DFT results

With r2SCAN meta-GGA, we obtain for Ca3Rh7B2 in R-3m (remark: metallic, and in good metals electrons carry most of the heat) a B/G of 2.54, a compressional wave velocity of 5.35 km s⁻¹, a transverse sound velocity of 2.72 km s⁻¹, a Debye-averaged speed of sound of 3.04 km s⁻¹, a Debye temperature of 363 K and a theoretical minimum κ_L of 0.96 W/mK.
Calculations on SrSnB2S6 in R-3 with r2SCAN meta-GGA yield an average Sr Bader charge of 1.60 e, an average Sn Bader charge of 1.71 e, an average B Bader charge of 1.80 e and an average S Bader charge of -1.15 e.
With r2SCAN+rVV10 shifted to the HSE06 gap, we obtain for RbLiPu2Se4 in Cmcm a calculated absorption threshold measured from the band-gap energy of 0.00 eV, a direct optical absorption onset E_onset at 10 μm⁻¹ of 1.85 eV, a direct absorption coefficient at 589 nm of 5.0 per μm and an ideal PCE at 0.5 μm absorber thickness (direct transitions only) of 27.9 %.
Calculations on CuMg2(PO4)2 in P-1 with r2SCAN+U yield a volume magnetization μ_0M of 0.081 T.
Calculations on Ti4TaCo in Cmmm with r2SCAN meta-GGA yield a calculated E_gap with SO coupling of 0.00 eV.
Calculations on LiNi6O6F in I4/mmm with r2SCAN+U yield an average Li Bader charge of 0.91 e, an average Ni Bader charge of 1.30 e, an average O Bader charge of -1.31 e and an average F Bader charge of -0.86 e.
Calculations on NbCrB4 in P6/mmm with r2SCAN meta-GGA yield an ε_1 at 633 nm of -7.0 and an optical dielectric constant (imaginary part, 633 nm) of 23.
Calculations on Ca2Cu4ZnSi3 in P-4m2 with r2SCAN meta-GGA yield a plasma energy of 5.60 eV, a v_F,rms of 7.06 ×10⁵ m/s, a figure of merit ρ_0λ of 12.1 ×10⁻¹⁶ Ω m², a minimum unscreened plasma frequency of 5.39 eV, a max. plasma freq. of 5.70 eV and a product of bulk resistivity and mean free path (ρ_0λ) along the optimal axis of 11.0 ×10⁻¹⁶ Ω m².